First-principles data

formula & case & functional & remark & result \\
\hline
the reaction PO* → O* + P* on Al/Ni-terminated NiAl(110) & - & harmonic transition-state theory on optB88-vdW//rev-vdW-DF2 & the same calculation in rev-vdW-DF2 missed its lab check on barriers & log10(k_f/s⁻¹) at 200 °C 10.8; log10(k_f/s⁻¹) at 300 °C 11.2; log10(k_f/s⁻¹) at 400 °C 11.4; common logarithm of the rate constant of the back reaction in s⁻¹ per site, at 300 °C and unit coverages 3.5 \\
step in which adsorbed Ir(CH2CHCHCH2) and adsorbed O react to give adsorbed Ir(CH2CHCCH2) and adsorbed OH on Ir(211) & - & harmonic transition-state theory on RPBE//rev-vdW-DF2 & - & log₁₀(k_1/s⁻¹), forward step, per site with θ = 1 for each adsorbed reactant, T = 200 °C -5.5; log₁₀(k_1/s⁻¹), forward step, per site with θ = 1 for each adsorbed reactant, T = 300 °C -2.3; log₁₀(k_1/s⁻¹), forward step, per site with θ = 1 for each adsorbed reactant, T = 400 °C 0.0; common logarithm of the rate constant of the back reaction in s⁻¹ per site, at 300 °C and unit coverages 2.8 \\
elementary step CHCHCCHCH* + * → CHCHCCHC* + H* on Ni(111) & - & harmonic transition-state theory on RPBE//rev-vdW-DF2 & - & log10(k_f/s⁻¹) at 200 °C 5.7; log10(k_f/s⁻¹) at 300 °C 7.0; log10(k_f/s⁻¹) at 400 °C 7.9; common logarithm of the rate constant of the back reaction in s⁻¹ per site, at 300 °C and unit coverages 7.9 \\
CH3CH2CHC_ads → CH3CHCHC_ads + H_ads on silicon-terminated TiSi2(111) with the C54 structure & - & harmonic transition-state theory on optB88-vdW//rev-vdW-DF2 & the same calculation in rev-vdW-DF2 missed its lab check on barriers & log10(k_f/s⁻¹) at 200 °C 1.9; log10(k_f/s⁻¹) at 300 °C 3.8; log10(k_f/s⁻¹) at 400 °C 5.0; common logarithm of the rate constant of the back reaction in s⁻¹ per site, at 300 °C and unit coverages 5.7 \\
reaction MoH2(EtCp)2* + O* → MoH2(cyclo[C(CH2CH2)CHCHCHCH])(EtCp)* + OH* on Mo(110) & - & harmonic transition-state theory on rev-vdW-DF2 & this method missed its lab check on barriers & log₁₀(k_1/s⁻¹), forward step, per site with θ = 1 for each adsorbed reactant, T = 200 °C -10.1; log₁₀(k_1/s⁻¹), forward step, per site with θ = 1 for each adsorbed reactant, T = 300 °C -6.2; log₁₀(k_1/s⁻¹), forward step, per site with θ = 1 for each adsorbed reactant, T = 400 °C -3.4; common logarithm of the rate constant of the back reaction in s⁻¹ per site, at 300 °C and unit coverages -0.1 \\
reaction Ir(EtCp)(cod)* + H* → Ir(cod)* + EtCpH* on Al/Ir-terminated IrAl(110) & EtCpH: 1-ethylcyclopentadiene, cod: 1,5-cyclooctadiene & harmonic transition-state theory on rev-vdW-DF2 & this method missed its lab check on barriers; the path may rise further; a lower path, on which other bonds change too, may exist; only an estimate, as no saddle converged & log₁₀(k_1/s⁻¹), forward step, per site with θ = 1 for each adsorbed reactant, T = 200 °C -5.1; log₁₀(k_1/s⁻¹), forward step, per site with θ = 1 for each adsorbed reactant, T = 300 °C -1.9; log₁₀(k_1/s⁻¹), forward step, per site with θ = 1 for each adsorbed reactant, T = 400 °C 0.3; common logarithm of the rate constant of the back reaction in s⁻¹ per site, at 300 °C and unit coverages -17.6 \\
scission of surface-bound CCCCC into surface-bound CCC and C2 on the Co/Si termination of CoSi(100) & - & harmonic transition-state theory on optB88-vdW//rev-vdW-DF2 & the same calculation in rev-vdW-DF2 missed its lab check on barriers & log10(k_f/s⁻¹) at 200 °C 1.8; log10(k_f/s⁻¹) at 300 °C 3.8; log10(k_f/s⁻¹) at 400 °C 5.1; common logarithm of the rate constant of the back reaction in s⁻¹ per site, at 300 °C and unit coverages 3.3 \\
surface reaction CH2CHCH2* → CH2CCH2* + H* on the Ni-terminated δ-Ni2Si(100) surface (axes b < a < c) & - & harmonic transition-state theory on optB88-vdW//rev-vdW-DF2 & the same calculation in rev-vdW-DF2 missed its lab check on barriers & log10(k_f/s⁻¹) at 200 °C -0.1; log10(k_f/s⁻¹) at 300 °C 2.1; log10(k_f/s⁻¹) at 400 °C 3.7; common logarithm of the rate constant of the back reaction in s⁻¹ per site, at 300 °C and unit coverages 8.3 \\
decomposition of surface-bound SiHF to SiF* and H* on Ru/Si-terminated CsCl-type RuSi (110) & - & harmonic transition-state theory on r2SCAN+rVV10//rev-vdW-DF2 & the same calculation in rev-vdW-DF2 missed its lab check on barriers & log10(k_f/s⁻¹) at 200 °C 7.1; log10(k_f/s⁻¹) at 300 °C 8.1; log10(k_f/s⁻¹) at 400 °C 8.9; common logarithm of the rate constant of the back reaction in s⁻¹ per site, at 300 °C and unit coverages 7.2 \\
the reaction N(CH3)2* → CH3NCH2* + H* on N/Ti-terminated TiN(100) & - & harmonic transition-state theory on r2SCAN+rVV10//rev-vdW-DF2 & the same calculation in rev-vdW-DF2 missed its lab check on barriers; the saddle has no imaginary mode on a rigid slab & log10(k_f/s⁻¹) at 200 °C 2.2; log10(k_f/s⁻¹) at 300 °C 3.9; log10(k_f/s⁻¹) at 400 °C 5.2; common logarithm of the rate constant of the back reaction in s⁻¹ per site, at 300 °C and unit coverages 12.4 \\
surface reaction SiH2_ads → SiH_ads + H_ads on tetragonal MoSi2(110) terminated by both Mo and Si atoms & - & harmonic transition-state theory on rev-vdW-DF2 & this method missed its lab check on barriers; only an estimate, as no saddle converged & log10(k_f/s⁻¹) at 200 °C 12.3; log10(k_f/s⁻¹) at 300 °C 12.4; log10(k_f/s⁻¹) at 400 °C 12.5; common logarithm of the rate constant of the back reaction in s⁻¹ per site, at 300 °C and unit coverages 12.2 \\
the reaction Al(CH3)Cl2* → Al(CH3)Cl* + Cl* on Ru(0001) & - & harmonic transition-state theory on RPBE//rev-vdW-DF2 & a bond is so stretched that an adsorbate may be little more than its pieces; the path may not begin at the reactant's pose; no saddle, as the path falls straight to the products & log10(k_f/s⁻¹) at 200 °C 12.5; log10(k_f/s⁻¹) at 300 °C 12.5; log10(k_f/s⁻¹) at 400 °C 12.4 \\
the reaction Sc(cyclo[CCHCHCHCH])* → Sc* + cyclo[CCHCHCHCH]* on Al/Sc-terminated Al3Sc(111) precovered with 10.3 N per nm² & 1.16 nm² cell & harmonic transition-state theory on RPBE//rev-vdW-DF2 & the surface itself rearranges; the layer rearranges into a higher form than its reference, and a lower one may exist; the barrier may be far too high, as the path may not begin at the reactant's lowest pose; the saddle has no imaginary mode on a rigid slab; may include a further rebuilding of the surface & log10(k_f/s⁻¹) at 200 °C -1.5; log10(k_f/s⁻¹) at 300 °C 1.0; log10(k_f/s⁻¹) at 400 °C 2.8 \\
the reaction CH3NH2* → CH3* + NH2* on Ni/Si-terminated NiSi(111) & - & harmonic transition-state theory on rev-vdW-DF2 & this method missed its lab check on barriers & log10(k_f/s⁻¹) at 200 °C -2.2; log10(k_f/s⁻¹) at 300 °C 0.8; log10(k_f/s⁻¹) at 400 °C 3.0; common logarithm of the rate constant of the back reaction in s⁻¹ per site, at 300 °C and unit coverages -11.0; log10 of the fraction of gas-phase collisions with the surface that lead to reaction at 300 °C -3.8 \\
C2H5* → CH3* + CH2* on the Mo/N-terminated β-Mo2N(001) surface & - & harmonic transition-state theory on r2SCAN+rVV10//rev-vdW-DF2 & the same calculation in rev-vdW-DF2 missed its lab check on barriers & log10(k_f/s⁻¹) at 200 °C 1.0; log10(k_f/s⁻¹) at 300 °C 3.2; log10(k_f/s⁻¹) at 400 °C 4.7; common logarithm of the rate constant of the back reaction in s⁻¹ per site, at 300 °C and unit coverages 0.5 \\
HCl* → Cl* + H* on Si-terminated NbSi2(10-12) & - & harmonic transition-state theory on rev-vdW-DF2 & this method missed its lab check on barriers; the saddle has no imaginary mode on a rigid slab; the saddle is mainly another motion than the bond's breaking & log10(k_f/s⁻¹) at 200 °C 11.4; log10(k_f/s⁻¹) at 300 °C 11.4; log10(k_f/s⁻¹) at 400 °C 11.5; common logarithm of the rate constant of the back reaction in s⁻¹ per site, at 300 °C and unit coverages -1.4; log10 of the fraction of gas-phase collisions with the surface that lead to reaction at 300 °C -0.7 \\
Al(C2H5)I2* → AlI2* + C2H5* reaction on aluminum-terminated γ-TiAl(110) & - & harmonic transition-state theory on RPBE//rev-vdW-DF2 & the saddle has no imaginary mode on a rigid slab & log10(k_f/s⁻¹) at 200 °C 8.6; log10(k_f/s⁻¹) at 300 °C 9.2; log10(k_f/s⁻¹) at 400 °C 9.6; common logarithm of the rate constant of the back reaction in s⁻¹ per site, at 300 °C and unit coverages 9.3; log10 of the fraction of gas-phase collisions with the surface that lead to reaction at 300 °C -0.7 \\
elementary step CH3CH(CH3)OH* + * → CH3CH(CH2)OH* + H* on Rh(111) & - & harmonic transition-state theory on rev-vdW-DF2 & this method missed its lab check on barriers & log10(k_f/s⁻¹) at 200 °C 6.4; log10(k_f/s⁻¹) at 300 °C 7.4; log10(k_f/s⁻¹) at 400 °C 8.1; common logarithm of the rate constant of the back reaction in s⁻¹ per site, at 300 °C and unit coverages 7.2; log10 of the fraction of gas-phase collisions with the surface that lead to reaction at 300 °C -2.3 \\
AlH(CH2CHCH2)* dissociation to Al(CH2CHCH2)* + H* on the CoAl(110) surface exposing both Al and Co & - & harmonic transition-state theory on rev-vdW-DF2 & this method missed its lab check on barriers & log10(k_f/s⁻¹) at 200 °C 13.0; log10(k_f/s⁻¹) at 300 °C 13.0; log10(k_f/s⁻¹) at 400 °C 13.0; common logarithm of the rate constant of the back reaction in s⁻¹ per site, at 300 °C and unit coverages 8.5 \\
reaction Ti(CH3)2Cp2* → Ti(CH2)(CH3)Cp2* + H* on Si-terminated TiSi(210) (axes b < c < a) & - & harmonic transition-state theory on optB88-vdW//rev-vdW-DF2 & the same calculation in rev-vdW-DF2 missed its lab check on barriers; the barrier may be too low, as DFT didn't follow the whole path & log10(k_f/s⁻¹) at 200 °C 2.7; log10(k_f/s⁻¹) at 300 °C 4.4; log10(k_f/s⁻¹) at 400 °C 5.6; common logarithm of the rate constant of the back reaction in s⁻¹ per site, at 300 °C and unit coverages 2.3; log10 of the fraction of gas-phase collisions with the surface that lead to reaction at 300 °C -3.4 \\
elementary step BH2* + * → BH* + H* on Co(0001) & - & harmonic transition-state theory on RPBE//rev-vdW-DF2 & - & log10(k_f/s⁻¹) at 200 °C 12.0; log10(k_f/s⁻¹) at 300 °C 12.3; log10(k_f/s⁻¹) at 400 °C 12.5; common logarithm of the rate constant of the back reaction in s⁻¹ per site, at 300 °C and unit coverages 11.9 \\
the reaction CH3CHOH* → CH2CHOH* + H* on W(110) & - & harmonic transition-state theory on r2SCAN+rVV10//rev-vdW-DF2 & the same calculation in rev-vdW-DF2 missed its lab check on barriers & log10(k_f/s⁻¹) at 200 °C 10.6; log10(k_f/s⁻¹) at 300 °C 11.0; log10(k_f/s⁻¹) at 400 °C 11.2; common logarithm of the rate constant of the back reaction in s⁻¹ per site, at 300 °C and unit coverages 3.0 \\
reaction Ti(N(CH3)2)3(Cp)* + H* → Ti(N(CH3)2)3* + CpH* on Al-terminated Al3Ti(110) & - & harmonic transition-state theory on optB88-vdW//rev-vdW-DF2 & the same calculation in rev-vdW-DF2 missed its lab check on barriers; only an estimate, as no saddle converged & log₁₀(k_1/s⁻¹), forward step, per site with θ = 1 for each adsorbed reactant, T = 200 °C -5.9; log₁₀(k_1/s⁻¹), forward step, per site with θ = 1 for each adsorbed reactant, T = 300 °C -2.6; log₁₀(k_1/s⁻¹), forward step, per site with θ = 1 for each adsorbed reactant, T = 400 °C -0.4; common logarithm of the rate constant of the back reaction in s⁻¹ per site, at 300 °C and unit coverages -8.2 \\
surface reaction Rh(CH2CHCH2)* → Rh(CH2CCH2)* + H* on the Si-terminated MnP-type RhSi(011) surface (axes b < a < c) & - & harmonic transition-state theory on r2SCAN+rVV10//rev-vdW-DF2 & the same calculation in rev-vdW-DF2 missed its lab check on barriers; the barrier may be too low, as DFT didn't follow the whole path & log10(k_f/s⁻¹) at 200 °C -1.7; log10(k_f/s⁻¹) at 300 °C 1.1; log10(k_f/s⁻¹) at 400 °C 3.0; common logarithm of the rate constant of the back reaction in s⁻¹ per site, at 300 °C and unit coverages 6.8 \\
Cl elimination from cyclo[CH(SiCl)CHCHCHCH]* to give cyclo[CH(Si)CHCHCHCH]* + Cl* on the Si-terminated (011) face of PtSi (b < a < c) & - & harmonic transition-state theory on optB88-vdW//rev-vdW-DF2 & the same calculation in rev-vdW-DF2 missed its lab check on barriers; only an estimate, as no saddle converged & log10(k_f/s⁻¹) at 200 °C 6.7; log10(k_f/s⁻¹) at 300 °C 7.7; log10(k_f/s⁻¹) at 400 °C 8.5; common logarithm of the rate constant of the back reaction in s⁻¹ per site, at 300 °C and unit coverages 6.8 \\
fragmentation of Cu(111)-bound SiN(C(CH3)(NCH3))(CH3) into adsorbed atomic silicon and adsorbed N,N'-dimethylacetamidinate (Me-amd) & Me-amd: N,N'-dimethylacetamidinate & harmonic transition-state theory on RPBE//rev-vdW-DF2 & - & log10(k_f/s⁻¹) at 200 °C 1.7; log10(k_f/s⁻¹) at 300 °C 3.6; log10(k_f/s⁻¹) at 400 °C 4.9; common logarithm of the rate constant of the back reaction in s⁻¹ per site, at 300 °C and unit coverages 10.6 \\
reaction cyclo[CH2CH2CH2CHCH2CH2CHCH]* → cod* + H* on Al-terminated θ-CuAl2(001) & cod: 1,5-cyclooctadiene & harmonic transition-state theory on optB88-vdW//rev-vdW-DF2 & the same calculation in rev-vdW-DF2 missed its lab check on barriers; the surface itself rearranges & log10(k_f/s⁻¹) at 200 °C 2.2; log10(k_f/s⁻¹) at 300 °C 4.1; log10(k_f/s⁻¹) at 400 °C 5.4; common logarithm of the rate constant of the back reaction in s⁻¹ per site, at 300 °C and unit coverages 5.9 \\
the reaction SiI2N(C(CH3)(NCH3))(CH3)* → SiIN(C(CH3)(NCH3))(CH3)* + I* on Sc/Si-terminated ScSi(010) (axes c < a < b) & - & harmonic transition-state theory on RPBE//rev-vdW-DF2 & the program warned about an electronic state; the saddle is mainly another motion than the bond's breaking & log10(k_f/s⁻¹) at 200 °C 11.9; log10(k_f/s⁻¹) at 300 °C 12.1; log10(k_f/s⁻¹) at 400 °C 12.1; common logarithm of the rate constant of the back reaction in s⁻¹ per site, at 300 °C and unit coverages -6.1 \\